intermetallic LaPdBi in P63mc, No. 186 / DFT (r2SCAN) / K_0: 74 GPa
intermetallic BaAgBi in P63/mmc, No. 194 / r2SCAN+rVV10 / K_0: 41 GPa
NaSc5Ti2VN9 in P3m1, No. 156 / DFT (r2SCAN) / K_0: 194 GPa
TiCrCuAl in F-43m / DFT-PBEsol / K_0: 154 GPa
Hf2TiNbGa2 in P-3m1 / DFT (r2SCAN) / K_0: 134 GPa
Ni2P2O7 in C2/c, No. 15 / r2SCAN+U / K_0: 79 GPa
VAsO5 in P1, No. 1 / DFT (r2SCAN) / K_0: 17 GPa
MnCN2 in R-3m, No. 166 / DFT (r2SCAN) / K_0: 103 GPa